According to r²SCAN, a (100) slab of monoclinic PbHg4CdZn3Sn3O16 (P2) has a specific surface energy of 1.0 J m-2.